When the (11-20) facet of Mo3RuCo2Si3 (space group P3m1) (7.9 Å thick film) is calculated with DFT-PBEsol, the work function φ is 4.51 eV. We ran hybrid DFT (HSE06) on the (110) facet of Ge2C (space group I41/amd) (7.4 Å thick film) and found that its work function φ is 5.21 eV. When the (10-10) surface of Ti6N2O (space group P-31m) (8.9 Å film) is calculated with r2SCAN+D3(BJ)-ATM, the work function φ is 3.11 eV. When the (100) facet of ZrNb2C2 (space group Immm) (4.8 Å thick film) is calculated with hybrid DFT (HSE06), the work function φ is 3.44 eV. When the (100) surface of Zr2AuAg (space group I4/mmm) (6.3 Å film) is calculated with DFT (r2SCAN), the work function φ is 3.80 eV. When the (110) facet of YSc4 (space group I4/mmm) (7.0 Å thick film) is calculated with HISS, the work function φ is 2.74 eV. We ran DFT-PBEsol on the (100) surface of Mn5ZnGa2 (space group I4/mmm) (3.8 Å film) (remark: doubtful) and found that its work function φ is 4.56 eV. We ran DFT-PBEsol on a (100) film of TiNi2Al5 (about 8 Å thick (on the ordered crystal's own axes), with Si for the outermost Al) and found that its work function φ is 4.80 eV. When the (010) facet of CoCu2Al (space group C2/m) (8.1 Å thick film) is calculated with BEEF-vdW, the work function φ is 4.23 eV. When a (10-10) film of La3Pt2NiSn3 (about 13 Å thick (on the ordered crystal's own axes), with Lu for the outermost La) is calculated with hybrid DFT (HSE06), the work function φ is 3.67 eV. When the (010) facet of Fe5Si (space group Cmmm) (11.8 Å thick film) is calculated with hybrid DFT (HSE06) (remark: doubtful), the work function φ is 4.89 eV. We ran DFT (r2SCAN) on the (10-11) surface of Mn2Bi3 (space group R-3c) (8.5 Å film) and found that its work function φ is 4.18 eV. We ran DFT (r2SCAN) on the (11-20) facet of Co5Pd3 (space group P3m1) (3.9 Å thick film) and found that its work function φ is 4.56 eV. We ran DFT-PBEsol on the (110) facet of RuCuAl3 (space group I4mm) (8.8 Å thick film) and found that its work function φ is 4.51 eV. When the (10-10) facet of Sr2Au3Ga6 (space group P-62m) (6.8 Å thick film) is calculated with AM05, the work function φ is 2.90 eV. When the (110) facet of Sr3Cu4Al2 (space group C2/m) (16.0 Å thick film) is calculated with SG4, the work function φ is 2.78 eV. When the (110) facet of ordered NbW0.5Mo0.5 (space group Fm-3m) (9.0 Å thick film) is calculated with DFT-PBEsol, the work function φ is 4.60 eV. We ran DFT (r2SCAN) on a (100)-oriented film of Hf2IrCo2 (around 10 Å in thickness, indices relative to the ordered structure's axes, outermost Co exchanged for Fe) and found that its work function φ is 3.50 eV. We ran DFT-PBEsol on the (110) surface of CeN (space group Fm-3m) (8.8 Å film) and found that its work function φ is 2.14 eV. When Cl substituting for Te (3-fold site) in a sheet of As2Te3 (16.7% Cl) is calculated with DFT (LDA) (remark: doubtful), the work function φ is 5.15 eV. We ran DFT-PBEsol on the (100) surface of SrRuRhSi2 (space group I-4m2) (4.2 Å film) and found that its work function φ is 3.80 eV. When the (100) facet of SrAuZnSi2 (space group I-4m2) (8.5 Å thick film) is calculated with DFT (LDA), the work function φ is 3.86 eV. When the (101) facet of Ti5AlSb2 (space group I4/mcm) (9.2 Å thick film) is calculated with hybrid DFT (HSE06), the work function φ is 3.82 eV. When the (10-10) surface of Sc3PtGa5 (space group P-62m) (11.4 Å film) is calculated with DFT-PBEsol, the work function φ is 3.78 eV. When the (001) facet of YCoAl2 (space group Cmcm) (7.0 Å thick film) is calculated with DFT (r2SCAN), the work function φ is 4.01 eV. We ran DFT (r2SCAN) on a (110)-oriented film of YZrZn2 (approximately 7 Å thick, indexed in the unit cell of the ordered structure) and found that its work function φ is 3.69 eV. When the (010) surface of Y6SbTe3S2 (space group C2/m) (18.5 Å film) is calculated with DFT-PBEsol, the work function φ is 2.93 eV. When the (110) facet of Ca2Zn3Ge (space group Pmc21) (7.6 Å thick film) is calculated with DFT (LDA), the work function φ is 3.77 eV. When the (101) facet of Mg4SnSb (space group P4/mmm) (11.8 Å thick film) is calculated with DFT (r2SCAN), the work function φ is 2.72 eV. When the (110) surface of Sc3CoCu2 (space group P4/mmm) (8.9 Å film) is calculated with DFT (r2SCAN), the work function φ is 3.63 eV. When the (11-20) facet of Sc2ZrN2 (space group R-3m) (11.2 Å thick film) is calculated with DFT (r2SCAN), the work function φ is 3.08 eV. When an ultrathin sheet of VSn2S2Se4 (space group Cm) (2-layer-thick film) is calculated with DFT (LDA), the work function φ is 5.78 eV.